Calculated properties

Compound, Symmetry, Method, Result
triclinic Rb₂LaHgF₈, #2, HSE06, calculated minimum vertical gap between the valence and conduction bands 2.57 eV; calculated SOC-corrected band gap 2.14 eV
trigonal CsLiTiCl₆, #149, r²SCAN+rVV10, calculated minimum vertical gap between the valence and conduction bands 2.64 eV
Li2Ca3MgSi2N6, C2/m, HSE06, calculated minimum vertical gap between the valence and conduction bands 3.92 eV; calculated SOC-corrected band gap 3.92 eV
orthorhombic Na₄P₂Se₆, #64, r²SCAN+rVV10, calculated minimum vertical gap between the valence and conduction bands 2.43 eV
trigonal SrFeRuO₆, #149, HSE06, calculated minimum vertical gap between the valence and conduction bands 1.67 eV
Sr2PdO3, Immm, GW (G0W0@r²SCAN), calculated minimum vertical gap between the valence and conduction bands 2.56 eV; quasi-particle pole strength at the valence band top 0.74; quasiparticle weight at the conduction band minimum 0.76; calculated SOC-corrected band gap 2.16 eV; calculated SOC-corrected minimum direct gap 2.56 eV
Fr2NaMoF6, Fm-3m, HSE06, calculated minimum vertical gap between the valence and conduction bands 4.64 eV
triclinic C₁₇H₁₂Cl₅N₄Re, #2, r²SCAN+rVV10, calculated minimum vertical gap between the valence and conduction bands 1.32 eV; calculated SOC-corrected band gap 1.30 eV
orthorhombic CsTlSn₂F₆, #38, HSE06, calculated minimum vertical gap between the valence and conduction bands 3.73 eV; calculated SOC-corrected band gap 3.44 eV; calculated SOC-corrected minimum direct gap 3.57 eV
C4H7O3N, Pc, r²SCAN+rVV10, calculated minimum vertical gap between the valence and conduction bands 5.52 eV
orthorhombic SrCaZnSb₂, #36, HSE06, calculated minimum vertical gap between the valence and conduction bands 0.91 eV; calculated SOC-corrected band gap 0.42 eV; calculated SOC-corrected minimum direct gap 0.74 eV
orthorhombic CsBe₄(BO₃)₃, #62, HSE06, calculated minimum vertical gap between the valence and conduction bands 7.25 eV; calculated SOC-corrected band gap 7.23 eV